Compound, Space group, Case, Method, Remark, Result
Ca2Pt4Ge3, Cmce, -, r²SCAN, -, enthalpy of formation -0.8 eV per atom
Cs2Sb3As3Te, P21/c, -, r2SCAN+rVV10, -, net magnetic moment μ 0.0 μB/atom
CaMgBe2Te4, I-4, -, "HSE06 with spin-orbit coupling where it matters, at 300 K", -, HSE06 hole DOS mass 0.63 m_0
RbSn, I41/acd, (101) surface, r²SCAN, -, E_surf 0.2 J m⁻²
CsY6Si8, Immm, -, r²SCAN, -, average volume per atom 24 Å^3/atom
Zr8Si2C7, P-3m1, (0001) slab, r²SCAN, -, E_surf 1.7 J m⁻²
Tb6ScMg22, R3m, interstitial H, r²SCAN, 4f moments left out, binding energy of an extra hydrogen atom to the host lattice 1.23 eV; ΔV on adding one H atom -0.1 Å³; net cell magnetic moment change ΔM for one added H atom 0.00 Bohr magnetons
Si3O3(PO4)2, P-1, -, HSE, -, calculated direct band gap 7.56 eV
Ba13In14OSe12, Cm, (010) surface, r2SCAN+rVV10, -, E_surf 0.3 J m⁻²
W25Re3GeAs, P4mm, -, r²SCAN, -, G 147 GPa; Young modulus 371 GPa
Lu3Cu3Sb4, I-43d, -, HSE, -, calculated bandgap 0.7 eV
CsCl-type MgPd, Pm-3m, "(110) slab, sites: 2", "RPA, on RPBE's structures", -, H adsorption energy (RPA) -0.31 eV; CO adsorption energy (RPA) -0.65 eV; ΔE_H* − ΔE_CO* at the RPA level 0.34 eV